We ran r²SCAN+rVV10 on a Fm-3m potassium iodide (100)/P21/c lanthanum vanadate (001) stack and found that its work of separation is 0.503 J m⁻², its shortest film–substrate distance is 2.62 Å and its interface dipole Δ is -0.949 eV.

We ran r²SCAN+rVV10 on a Fm-3m lithium fluoride (100)/Fm-3m cesium hydride (100) stack and found that its work of separation is 0.237 J m⁻², its shortest film–substrate distance is 2.12 Å and its interface dipole Δ is 0.949 eV.

When a Pnma dinickel germanide (100)/R-3c alumina(11-23) stack is calculated with r²SCAN+rVV10 (remark: this method failed a lab check: work of separation), the work of separation is 1.36 J m⁻².

When a Pm-3m lanthanum aluminate (110)/P21/c barium orthotitanate (10-1) stack is calculated with r²SCAN+rVV10, the work of separation is 1.73 J m⁻², the shortest film–substrate distance is 1.81 Å and the interface dipole Δ is 1.96 eV.